First-principles data

SevenNet-l3i5 (machine-learned potential) predicts that cubic W2CrMn in Fm-3m has a modulus of rigidity (Hill average) of 73.53 GPa, a VRH Young's modulus of 201.7 GPa, a c11 of 307.2 GPa, a c12 of 239.4 GPa, a c44 of 122.6 GPa and a polycrystalline Poisson's ratio ν (Hill average) of 0.372.
MACE-MPA-0 (machine-learned potential) predicts that TaTiIr6 in P-6m2 has a modulus of rigidity (Hill average) of 155.4 GPa, a VRH Young's modulus of 405.5 GPa, a c11 of 611.9 GPa, a c12 of 250.9 GPa, a c13 of 209.3 GPa and a c33 of 555.6 GPa.
PET-OMat-S (machine-learned potential) predicts that orthorhombic InGa3As2Sb2 in Pmm2 has a modulus of rigidity (Hill average) of 28.50 GPa, a VRH Young's modulus of 71.26 GPa, a polycrystalline Poisson's ratio ν (Hill average) of 0.250, a calculated Vickers hardness (empirical relation) of 4.304 GPa, a polycrystalline longitudinal sound velocity of 4.035 km s⁻¹ and a polycrystalline shear wave velocity of 2.329 km s⁻¹.
MACE-MPA-0 (machine-learned potential) gives tetragonal HfFeIr2Co2Al2 in P-4m2 a modulus of rigidity (Hill average) of 72.12 GPa, a VRH Young's modulus of 194.1 GPa, a c11 of 330.5 GPa, a c12 of 106.0 GPa, a c13 of 193.7 GPa and a c33 of 235.7 GPa.
MACE-MPA-0 (machine-learned potential) gives rhombohedral Ge3SnSeTe3 in R3m a modulus of rigidity (Hill average) of 13.87 GPa, a VRH Young's modulus of 36.14 GPa, a c11 of 68.16 GPa, a c12 of 21.04 GPa, a c13 of 21.97 GPa and a c33 of 30.43 GPa.
PET-OMat-S (machine-learned potential) predicts that orthorhombic Au2Cu2SnBi in Cmmm has a modulus of rigidity (Hill average) of 23.25 GPa, a VRH Young's modulus of 64.15 GPa, a maximum zone-centre phonon frequency ω_max of the modelled cell of 185.3 cm^-1, an energy relative to the ordered I4mm structure of -10.02 meV per atom, a polycrystalline Poisson's ratio ν (Hill average) of 0.379 and a polycrystalline longitudinal sound velocity of 3.165 km s⁻¹.
PET-MAD-S 1.6 (machine-learned potential) predicts that hexagonal SrAgAl in P-62m (on the lattice of SrAgIn) has a modulus of rigidity (Hill average) of 15.29 GPa, a VRH Young's modulus of 39.89 GPa, a c11 of 41.77 GPa, a c12 of 26.85 GPa, a c13 of 26.01 GPa and a c33 of 72.40 GPa.
DFT-PBEsol predicts that rhombohedral Cd3Mg2Se4Te in R3m has a modulus of rigidity (Hill average) of 14.61 GPa, a VRH Young's modulus of 39.71 GPa, a c11 of 71.81 GPa, a c12 of 37.33 GPa and a c13 of 32.70 GPa.
PET-MAD-S 1.6 (machine-learned potential) gives SrLa3Te4 in Cmmm a modulus of rigidity (Hill average) of 13.13 GPa, a VRH Young's modulus of 36.13 GPa, a polycrystalline Poisson's ratio ν (Hill average) of 0.375, a polycrystalline longitudinal sound velocity of 3.279 km s⁻¹, a polycrystalline shear wave velocity of 1.464 km s⁻¹ and a Debye temperature from elastic constants of 151.3 K.
DFT-PBEsol predicts that rhombohedral Li2CaMgBr6 in R3 (on the lattice of Li2CaMgCl6) has a modulus of rigidity (Hill average) of 18.98 GPa, a VRH Young's modulus of 51.54 GPa, a c11 of 84.93 GPa, a c12 of 49.47 GPa and a c13 of 49.05 GPa.
PET-OMat-S (machine-learned potential) predicts that tetragonal MnPt6In in P4/mmm has a modulus of rigidity (Hill average) of 52.42 GPa, a VRH Young's modulus of 143.8 GPa, a c11 of 230.7 GPa, a c12 of 160.7 GPa, a c13 of 164.8 GPa and a c33 of 231.4 GPa.
PET-OMat-S (machine-learned potential) gives rhombohedral Rh4Ir in R-3m a modulus of rigidity (Hill average) of 154.5 GPa, a VRH Young's modulus of 387.4 GPa, a c11 of 491.3 GPa, a c12 of 161.0 GPa, a c13 of 137.2 GPa and a c33 of 505.8 GPa.